Simulation summary

AlCu2Sc4Zn (space group R-3m), neutral Zn antisite on the Cu site, 32 atoms per supercell | HSE12 | density of states within about 0.4 eV of the Fermi level 0.452 states/eV per atom
MoAl5 (space group C2/c), Y substituting for Mo, 1 in 6 | DFT (r2SCAN) | density of states within about 0.4 eV of the Fermi level 0.250 states/eV per atom
Co5RuTa2 (space group Cmmm), Ag at the Ru position, site fraction 1/4 | DFT (r2SCAN) | density of states within about 0.4 eV of the Fermi level 0.896 states/eV per atom
BLaRh3 (space group Pm-3m), Al at the B position, x_Al = 25% | rSCAN | density of states within about 0.4 eV of the Fermi level 0.644 states/eV per atom
Ti4Si2CN (space group P-3m1) | hybrid DFT (HSE06) | density of states within about 0.4 eV of the Fermi level 0.319 states/eV per atom
Mo3N2W (space group P-4m2) | r2SCAN+SOC | density of states within about 0.4 eV of the Fermi level 0.614 states/eV per atom
Ag2In4Sc (space group P4/mmm) | DFT (r2SCAN) | density of states within about 0.4 eV of the Fermi level 0.347 states/eV per atom
Sc2Ir3Ga (space group P-3m1) | HISS | density of states within about 0.4 eV of the Fermi level 0.046 states/eV per atom